Computed values

- amorphous Si4O5N2, reaction Si-O + H2O → Si-OH + H-O of one molecule with one Si-O bond, at one 1.61 Å bond picked as typical, with the attacked Si bonded to 3 O and 1 N, and the leaving O to 2 Si at an angle of 149° to the bond: r2SCAN on r2SCAN+rVV10 geometries (remark: barely checked against measurements; a learned potential made the glass; probably about 0.2 eV too low, to judge by coupled cluster on molecules) barrier height ΔE‡ relative to the infinitely separated molecule and glass 2.06 eV, barrier height from the molecule's lowest-energy configuration adjacent to the bond 2.01 eV